{"compound": "zinc-blende silicon carbide", "system": "sodium in an interstitial position, +1 charge state, 1 × 10²⁰ defects per cm³, excluding phonon scattering by free carriers", "method": "HSE06 (partly with r2SCAN force constants) + T-matrix and Boltzmann transport", "remark": "the same calculation in r2SCAN missed its lab check on dopants that give free carriers; the defect's scattering is probably a little low", "mean phonon-defect scattering rate at 2 THz (force-constant perturbation only) [ns⁻¹]": 0.097, "mean phonon-defect scattering rate at 3 THz (force-constant perturbation only) [ns⁻¹]": 0.56, "mean phonon-defect scattering rate at 4 THz (force-constant perturbation only) [ns⁻¹]": 2.1, "mean phonon-defect scattering rate at 6 THz (force-constant perturbation only) [ns⁻¹]": 13, "mean phonon-defect scattering rate at 8 THz (force-constant perturbation only) [ns⁻¹]": 59, "mean phonon-defect scattering rate at 12 THz (force-constant perturbation only) [ns⁻¹]": 180}